Simulation summary

Ti2RbCl6 [No. 12]; r²SCAN+U+rVV10; average on-site plus induced spin moment μs per Ti: 1.5 μ_B